With rVV10, we obtain for SnPbGe2Se4 in Pm (remark: doubtful: the cell and its end members may not have kept one structure) a ΔE_mix vs. P21/m SnGeSe₂ and P21/m PbGeSe₂ of 10.59 meV atom⁻¹.